| Crystal | Space group | Case | Method | Remark | Surface energy [J/m²] |
|---|---|---|---|---|---|
| perovskite YTiO₃(1 0 0) slab | - | 5.7 Å thick film | DFT (PBE) | - | 1.10 |
| ordered Al₀.₅Ga₀.₅As(1 0 0) slab | P4̄m2, tetragonal | 10.2 Å thick film | PET-OMAD-S (machine-learned potential) | - | 0.71 |
| AlSnN₂Br(1 0 0) slab | I4̄m2, tetragonal | 7.4 Å thick film | PET-OMAD-S (machine-learned potential) | - | 0.73 |
| MoGeSi(0 1 0) slab | Fdd2, orthorhombic | 11.0 Å thick film | r²SCAN+rVV10 | doubtful: it includes the strain energy of another functional's geometry | 1.77 |